Relaxed structures from a DFT study of Ir(cyclo[C(CH2)CHCHCHCH]) adsorbed on Ir(100)

They can include metastable forms and reference structures, such as a clean host or a free molecule. Learned potentials proposed many of the starting structures, and made any amorphous part.

A slab (C6H6Ir81), relaxed in rev-vdW-DF2 with the first 48 atoms held:
93
Lattice="10.9144 0 0 0 10.9144 0 0 0 25" pbc="T T F"
Ir 0 0 6
Ir 2.729 0 6
Ir 5.457 0 6
Ir 8.186 0 6
Ir 0 2.729 6
Ir 2.729 2.729 6
Ir 5.457 2.729 6
Ir 8.186 2.729 6
Ir 0 5.457 6
Ir 2.729 5.457 6
Ir 5.457 5.457 6
Ir 8.186 5.457 6
Ir 0 8.186 6
Ir 2.729 8.186 6
Ir 5.457 8.186 6
Ir 8.186 8.186 6
Ir 1.364 1.364 7.929
Ir 4.093 1.364 7.929
Ir 6.822 1.364 7.929
Ir 9.55 1.364 7.929
Ir 1.364 4.093 7.929
Ir 4.093 4.093 7.929
Ir 6.822 4.093 7.929
Ir 9.55 4.093 7.929
Ir 1.364 6.822 7.929
Ir 4.093 6.822 7.929
Ir 6.822 6.822 7.929
Ir 9.55 6.822 7.929
Ir 1.364 9.55 7.929
Ir 4.093 9.55 7.929
Ir 6.822 9.55 7.929
Ir 9.55 9.55 7.929
Ir 0 0 9.859
Ir 2.729 0 9.859
Ir 5.457 0 9.859
Ir 8.186 0 9.859
Ir 0 2.729 9.859
Ir 2.729 2.729 9.859
Ir 5.457 2.729 9.859
Ir 8.186 2.729 9.859
Ir 0 5.457 9.859
Ir 2.729 5.457 9.859
Ir 5.457 5.457 9.859
Ir 8.186 5.457 9.859
Ir 0 8.186 9.859
Ir 2.729 8.186 9.859
Ir 5.457 8.186 9.859
Ir 8.186 8.186 9.859
Ir 1.373 1.366 11.806
Ir 4.105 1.352 11.819
Ir 6.834 1.363 11.81
Ir 9.567 1.381 11.785
Ir 1.379 4.107 11.829
Ir 4.094 4.087 11.824
Ir 6.823 4.089 11.824
Ir 9.552 4.101 11.806
Ir 1.358 6.823 11.824
Ir 4.083 6.811 11.811
Ir 6.815 6.822 11.829
Ir 9.538 6.833 11.819
Ir 4.093 9.543 11.829
Ir 1.36 9.552 11.824
Ir 6.827 9.556 11.818
Ir 9.548 9.562 11.81
Ir 0.005 0.016 13.632
Ir 2.733 0.01 13.637
Ir 0.004 2.732 13.632
Ir 2.729 2.699 13.633
Ir 5.466 2.702 13.637
Ir 8.201 2.733 13.632
Ir 8.196 5.461 13.637
Ir 10.884 5.457 13.633
Ir 10.888 8.194 13.637
Ir 5.488 0.027 13.712
Ir 8.244 0.058 13.683
Ir 5.456 5.445 13.677
Ir 5.367 8.097 13.747
Ir 2.716 8.184 13.677
Ir 8.213 8.217 13.712
Ir 2.679 5.409 13.761
Ir 6.742 9.471 15.33
C 4.98 5.987 15.7
C 3.258 7.708 15.7
C 3.644 5.359 15.798
C 2.631 6.371 15.798
C 4.753 7.483 15.759
H 3.506 4.354 16.195
H 1.626 6.234 16.198
H 5.793 5.587 16.319
H 2.855 8.521 16.317
C 5.612 8.34 16.642
H 6.312 7.755 17.265
H 5.031 9.042 17.265

A slab (C6H6Ir81), relaxed in rev-vdW-DF2 with the first 48 atoms held:
93
Lattice="10.9144 0 0 0 10.9144 0 0 0 25" pbc="T T F"
Ir 0 0 6
Ir 2.729 0 6
Ir 5.457 0 6
Ir 8.186 0 6
Ir 0 2.729 6
Ir 2.729 2.729 6
Ir 5.457 2.729 6
Ir 8.186 2.729 6
Ir 0 5.457 6
Ir 2.729 5.457 6
Ir 5.457 5.457 6
Ir 8.186 5.457 6
Ir 0 8.186 6
Ir 2.729 8.186 6
Ir 5.457 8.186 6
Ir 8.186 8.186 6
Ir 1.364 1.364 7.929
Ir 4.093 1.364 7.929
Ir 6.822 1.364 7.929
Ir 9.55 1.364 7.929
Ir 1.364 4.093 7.929
Ir 4.093 4.093 7.929
Ir 6.822 4.093 7.929
Ir 9.55 4.093 7.929
Ir 1.364 6.822 7.929
Ir 4.093 6.822 7.929
Ir 6.822 6.822 7.929
Ir 9.55 6.822 7.929
Ir 1.364 9.55 7.929
Ir 4.093 9.55 7.929
Ir 6.822 9.55 7.929
Ir 9.55 9.55 7.929
Ir 0 0 9.859
Ir 2.729 0 9.859
Ir 5.457 0 9.859
Ir 8.186 0 9.859
Ir 0 2.729 9.859
Ir 2.729 2.729 9.859
Ir 5.457 2.729 9.859
Ir 8.186 2.729 9.859
Ir 0 5.457 9.859
Ir 2.729 5.457 9.859
Ir 5.457 5.457 9.859
Ir 8.186 5.457 9.859
Ir 0 8.186 9.859
Ir 2.729 8.186 9.859
Ir 5.457 8.186 9.859
Ir 8.186 8.186 9.859
Ir 1.352 1.359 11.836
Ir 4.088 1.373 11.8
Ir 6.814 1.369 11.812
Ir 9.554 1.355 11.835
Ir 1.364 4.093 11.813
Ir 4.094 4.093 11.799
Ir 6.815 4.093 11.802
Ir 9.547 4.093 11.801
Ir 1.352 6.827 11.836
Ir 4.088 6.813 11.8
Ir 6.814 6.817 11.812
Ir 9.554 6.831 11.835
Ir 4.08 9.55 11.816
Ir 6.806 9.55 11.813
Ir 9.559 9.55 11.827
Ir 1.356 9.55 11.863
Ir 5.44 0.01 13.628
Ir 2.733 2.74 13.628
Ir 5.46 2.734 13.632
Ir 8.175 2.749 13.633
Ir 10.902 2.752 13.64
Ir 2.733 5.446 13.628
Ir 8.175 5.437 13.633
Ir 10.902 5.434 13.64
Ir 5.46 5.451 13.632
Ir 5.44 8.176 13.628
Ir 2.784 0.103 13.708
Ir 2.784 8.083 13.708
Ir 8.158 8.194 13.654
Ir 8.158 10.906 13.654
Ir 10.843 0.055 13.809
Ir 10.843 8.131 13.809
Ir 1.622 9.55 15.303
C 8.53 8.796 15.66
C 8.53 10.303 15.66
C 9.948 8.356 15.844
C 9.948 10.744 15.843
H 10.118 0.791 16.339
H 10.119 7.395 16.34
H 7.76 8.297 16.263
C 10.702 9.55 16.33
H 7.76 10.802 16.263
C 0.87 9.551 17.278
H 1.109 8.629 17.818
H 1.108 10.473 17.817

A slab (C6H6Ir81), relaxed in rev-vdW-DF2 with the first 48 atoms held:
93
Lattice="10.9144 0 0 0 10.9144 0 0 0 25" pbc="T T F"
Ir 0 0 6
Ir 2.729 0 6
Ir 5.457 0 6
Ir 8.186 0 6
Ir 0 2.729 6
Ir 2.729 2.729 6
Ir 5.457 2.729 6
Ir 8.186 2.729 6
Ir 0 5.457 6
Ir 2.729 5.457 6
Ir 5.457 5.457 6
Ir 8.186 5.457 6
Ir 0 8.186 6
Ir 2.729 8.186 6
Ir 5.457 8.186 6
Ir 8.186 8.186 6
Ir 1.364 1.364 7.929
Ir 4.093 1.364 7.929
Ir 6.822 1.364 7.929
Ir 9.55 1.364 7.929
Ir 1.364 4.093 7.929
Ir 4.093 4.093 7.929
Ir 6.822 4.093 7.929
Ir 9.55 4.093 7.929
Ir 1.364 6.822 7.929
Ir 4.093 6.822 7.929
Ir 6.822 6.822 7.929
Ir 9.55 6.822 7.929
Ir 1.364 9.55 7.929
Ir 4.093 9.55 7.929
Ir 6.822 9.55 7.929
Ir 9.55 9.55 7.929
Ir 0 0 9.859
Ir 2.729 0 9.859
Ir 5.457 0 9.859
Ir 8.186 0 9.859
Ir 0 2.729 9.859
Ir 2.729 2.729 9.859
Ir 5.457 2.729 9.859
Ir 8.186 2.729 9.859
Ir 0 5.457 9.859
Ir 2.729 5.457 9.859
Ir 5.457 5.457 9.859
Ir 8.186 5.457 9.859
Ir 0 8.186 9.859
Ir 2.729 8.186 9.859
Ir 5.457 8.186 9.859
Ir 8.186 8.186 9.859
Ir 1.362 1.374 11.839
Ir 4.094 1.368 11.822
Ir 6.822 1.359 11.813
Ir 9.557 1.353 11.809
Ir 4.108 4.093 11.817
Ir 6.833 4.093 11.847
Ir 9.549 4.093 11.824
Ir 1.363 6.811 11.839
Ir 4.094 6.818 11.822
Ir 6.822 6.827 11.813
Ir 9.557 6.833 11.809
Ir 1.362 9.55 11.818
Ir 4.084 9.55 11.804
Ir 6.814 9.55 11.789
Ir 9.566 9.55 11.807
Ir 1.364 4.093 11.867
Ir 0.008 0 13.644
Ir 0.008 8.186 13.644
Ir 2.73 8.198 13.643
Ir 5.453 8.216 13.629
Ir 8.184 8.218 13.618
Ir 2.73 10.902 13.643
Ir 5.453 10.884 13.629
Ir 8.184 10.883 13.618
Ir 8.202 2.566 13.687
Ir 2.772 2.738 13.707
Ir 5.469 2.683 13.68
Ir 10.898 2.74 13.71
Ir 2.772 5.448 13.707
Ir 10.898 5.446 13.71
Ir 5.469 5.503 13.68
Ir 8.202 5.62 13.687
Ir 8.955 4.093 15.377
C 3.544 3.339 15.66
C 3.544 4.846 15.66
C 4.979 2.912 15.76
C 4.98 5.273 15.759
C 5.823 4.092 15.932
H 5.24 1.98 16.272
H 2.83 2.845 16.334
H 2.831 5.341 16.334
H 5.24 6.204 16.273
C 7.186 4.092 16.53
H 7.308 3.187 17.154
H 7.307 4.996 17.155
